{"compound": "one In atom on free-standing monolayer 1T-PtS2 with one S vacancy in the upper face", "method": "r2SCAN+rVV10", "remark": "this method missed its lab check", "binding energy at the global-minimum site with respect to the free atom, positive if bound [eV]": 2.87, "saddle-point energy for permeation relative to the free atom [eV]": -0.68, "relative energy of the deepest site (zero: In atom in its bulk) [eV]": -0.23, "E_f of the penetration transition state (μ_In = bulk In) [eV]": 1.97, "energy at the global minimum site vs. adatom on the pristine sheet [eV]": -0.85, "energy difference between the penetration transition state and an adatom on the pristine sheet, positive if the transition state is higher [eV]": 1.34}
{"compound": "copper dialuminide (CuAl2)", "space_group": "I4/mcm", "system": "interstitial F paired with interstitial O, θ phase, 96-site supercell, F–O distance 2.94 Å, no common host neighbours, F coordinated by 2 Al and O by 4 Al", "method": "RPBE on rescaled r2SCAN geometries", "remark": "not checked against measurements", "binding energy Eb (positive values indicate an attractive interaction) [eV]": 0.275}
{"compound": "one Ir atom on free-standing monolayer 1H-WS2 with one S vacancy in the upper face", "method": "HSE06+rVV10 on r2SCAN+rVV10 geometries", "remark": "the same calculation in r2SCAN+rVV10 missed its lab check", "binding energy at the global-minimum site with respect to the free atom, positive if bound [eV]": 5.52, "saddle-point energy for permeation relative to the free atom [eV]": -0.30, "energy at the global minimum site vs. adatom on the pristine sheet [eV]": -2.83, "energy difference between the penetration transition state and an adatom on the pristine sheet, positive if the transition state is higher [eV]": 2.39}
{"compound": "NiAl", "space_group": "Pm-3m", "system": "Ti-C pair (Ti on Al's site and C off-centre on a vacant Ni site), CsCl type structure, 108-site supercell, 4.54 Å apart, on lattice sites 4.75 Å apart, sharing no host neighbours, C beside 1 Ni and 4 Al", "method": "RPBE on rescaled r2SCAN geometries", "remark": "not checked against measurements; the lone C has another site of nearly the same energy; may include binding to the vacancy beside C", "binding energy Eb (positive values indicate an attractive interaction) [eV]": 0.031}
{"compound": "copper (Cu)", "space_group": "Fm-3m", "system": "pair of substitutional titanium (replacing copper) and interstitial boron atoms, 108-site supercell, pair separation 2.14 Å, 4 common host neighbors, B coordinated by 5 Cu", "method": "RPBE on rescaled r2SCAN geometries", "remark": "not checked against measurements; the lone B has another site of nearly the same energy", "binding energy Eb (positive values indicate an attractive interaction) [eV]": 0.199}
{"compound": "aluminum (Al)", "space_group": "Fm-3m", "system": "pair of substitutional silicon (replacing aluminum) and interstitial hydrogen atoms, 108-site supercell, pair separation 3.26 Å, 2 common host neighbors, H coordinated by 4 Al", "method": "RPBE on rescaled r2SCAN geometries", "remark": "not checked against measurements; takes r2SCAN's k-mesh correction, which is too large for this functional", "binding energy Eb (positive values indicate an attractive interaction) [eV]": -0.014}
{"compound": "single Mo atom on free-standing ML 1T-PtSe2 with a top-bottom Se vacancy pair at the shortest possible separation", "method": "r2SCAN+rVV10", "remark": "this method missed its lab check; a lower state that displaces an atom of the sheet isn't counted", "binding energy at the global-minimum site with respect to the free atom, positive if bound [eV]": 4.52, "relative energy of the deepest site (zero: Mo atom in its bulk) [eV]": 1.47, "energy at the global minimum site vs. adatom on the pristine sheet [eV]": -2.91}
{"compound": "single Y atom on freestanding 1H-MoS2 monolayer with one S vacancy in the top S layer", "method": "rev-vdW-DF2 on r2SCAN+rVV10 geometries", "remark": "the same calculation in r2SCAN+rVV10 missed its lab check", "binding energy at the global-minimum site with respect to the free atom, positive if bound [eV]": 5.70, "saddle-point energy for permeation relative to the free atom [eV]": 1.13, "energy at the global minimum site vs. adatom on the pristine sheet [eV]": -3.16, "energy difference between the penetration transition state and an adatom on the pristine sheet, positive if the transition state is higher [eV]": 3.66}
{"compound": "one Al atom on free-standing monolayer h-BN with a single B vacancy", "method": "HSE06+rVV10 on r2SCAN+rVV10 geometries", "remark": "the same calculation in r2SCAN+rVV10 missed its lab check", "binding energy at the global-minimum site with respect to the free atom, positive if bound [eV]": 11.38, "saddle-point energy for permeation relative to the free atom [eV]": -11.11, "energy at the global minimum site vs. adatom on the pristine sheet [eV]": -11.06, "energy difference between the penetration transition state and an adatom on the pristine sheet, positive if the transition state is higher [eV]": -10.78}
{"compound": "Sn adatom on suspended graphene containing a divacancy (DV)", "method": "RPBE on r2SCAN+rVV10 geometries", "remark": "the same calculation in r2SCAN+rVV10 missed its lab check", "binding energy at the global-minimum site with respect to the free atom, positive if bound [eV]": 2.27, "energy at the global minimum site vs. adatom on the pristine sheet [eV]": -2.29}
{"compound": "one copper atom on an unsupported 1H-WSe2 monolayer with a pair of selenium vacancies stacked directly above one another in the two faces", "method": "rev-vdW-DF2 on r2SCAN+rVV10 geometries", "remark": "the same calculation in r2SCAN+rVV10 missed its lab check", "binding energy at the global-minimum site with respect to the free atom, positive if bound [eV]": 2.51, "saddle-point energy for permeation relative to the free atom [eV]": -0.06, "energy at the global minimum site vs. adatom on the pristine sheet [eV]": -1.52, "energy difference between the penetration transition state and an adatom on the pristine sheet, positive if the transition state is higher [eV]": 0.93}
{"compound": "one Bi atom on free-standing graphene with a divacancy whose 4 rim atoms are replaced by O", "method": "r2SCAN+rVV10", "remark": "this method missed its lab check", "binding energy at the global-minimum site with respect to the free atom, positive if bound [eV]": 0.20, "saddle-point energy for permeation relative to the free atom [eV]": 2.10, "relative energy of the deepest site (zero: Bi atom in its bulk) [eV]": 2.35, "E_f of the penetration transition state (μ_Bi = bulk Bi) [eV]": 4.65, "energy at the global minimum site vs. adatom on the pristine sheet [eV]": -0.02, "energy difference between the penetration transition state and an adatom on the pristine sheet, positive if the transition state is higher [eV]": 2.28}